First-principles data

AgPd$_3$Hf$_2$ (P4mm, tetragonal) by OFR2 -> DOS within ~0.4 eV of E$_F$ 0.398 states/eV per atom
Pt$_2$CaSrGe$_2$Si$_4$ (Amm2, orthorhombic) by PBEsol -> DOS within ~0.4 eV of E$_F$ 0.296 states/eV per atom, Voigt–Reuss–Hill shear modulus 44.07 GPa, Hill-averaged Young's modulus 115.6 GPa, frequency of the highest optical mode at Γ in the computed cell 419.7 cm⁻¹, energy of mixing ΔE$_{mix}$ (reference states: CaPtGeSi$_2$ and SrPtGeSi$_2$, both in space group I4mm) 1.973 meV atom⁻¹, VRH Poisson's ratio 0.312
Ag$_8$TiZrSc$_2$ (I4/mmm, tetragonal) by HSE06 -> DOS within ~0.4 eV of E$_F$ 0.284 states/eV per atom, spin polarisation near the Fermi level 5.31 %, maximum spin magnetic moment on a single atom 1.194 Bohr magnetons
PtBaGe$_3$ (Fmm2, orthorhombic) by LDA -> DOS within ~0.4 eV of E$_F$ 0.332 states/eV per atom
ZnZrRh (P4/nmm) by PBEsol -> DOS within ~0.4 eV of E$_F$ 0.597 states/eV per atom, frequency of the highest optical mode at Γ in the computed cell 242.0 cm⁻¹
BiPd$_4$Mn$_4$Sb$_3$ (P$\bar{4}$3m, cubic) by AM05 (remark: doubtful) -> DOS within ~0.4 eV of E$_F$ 0.290 states/eV per atom
PtRhTi$_2$ (P4/mmm, tetragonal) by r2SCAN -> DOS within ~0.4 eV of E$_F$ 1.024 states/eV per atom, frequency of the highest optical mode at Γ in the computed cell 286.5 cm⁻¹
Pt$_2$IrSc$_3$ (C2/m, monoclinic) by r2SCAN (remark: doubtful: the cells may differ in a second way, such as a distortion that only some of them made, so their differences needn't come from the stated change) -> DOS within ~0.4 eV of E$_F$ 0.522 states/eV per atom
AlMg$_2$Hg$_3$Y$_3$La$_3$ (Imm2, orthorhombic) by r2SCAN -> DOS within ~0.4 eV of E$_F$ 0.824 states/eV per atom
NiV (P2/m, monoclinic), lattice parameters set to VRh values by r2SCAN+rVV10 -> DOS within ~0.4 eV of E$_F$ 1.314 states/eV per atom
Ti$_5$SiMo$_2$Ru$_4$ (I4/mmm, tetragonal) by WC -> DOS within ~0.4 eV of E$_F$ 0.657 states/eV per atom
RuZrSi (Pnma, orthorhombic) by r2SCAN -> DOS within ~0.4 eV of E$_F$ 0.434 states/eV per atom, Voigt–Reuss–Hill shear modulus 91.12 GPa, Hill-averaged Young's modulus 236.2 GPa, VRH Poisson's ratio 0.296, speed of sound (longitudinal, polycrystalline) 6.452 km/s, speed of sound (shear waves, polycrystal) 3.472 km/s